[HSE06 on HSE06+D3(BJ) geometries] a-SiO₂ on monolayer MoS₂, Si atom (bonded to 4 O at 1.57 to 1.77 Å; 3.4 Å from the defect's centre; 4.5 Å into the amorphous SiO2 from the interface) at an O vacancy (charge +2; 2.7 Å into the amorphous SiO2 from the interface) in a stack (remark: one small model of the interface; atoms move off their sites; not converged with the cell's size): IAO partial charge on Si in the ground state = 1.83 e
[HSE06] GaN(1-100)–SiO₂ interface structure, Si atom (bonded to 2 O at 1.61 to 1.68 Å, 1 N at 1.80 Å and 1 Si at 2.48 Å; 1.4 Å from the defect's centre; 0.8 Å into the amorphous SiO2 from the interface) at an O vacancy (charge 0; 1.4 Å into the amorphous SiO2 from the interface) in a stack (remark: one small model of the interface): IAO partial charge on Si in the ground state = 1.26 e
[HSE06] SiO₂/strained-Si₀.₇₅Ge₀.₂₅(001) (in-plane lattice constant of Si), Si atom (bonded to 3 Si at 2.38 to 2.41 Å; 0.0 Å from the defect's centre; 0.5 Å into the Si0.75Ge0.25 from the interface) at a Si dangling bond (backed by three Si) (charge -1; 0.5 Å into the Si0.75Ge0.25 from the interface) in a stack (remark: one small model of the interface; the alloy is an ordered stand-in): IAO partial charge on Si in the ground state = -0.29 e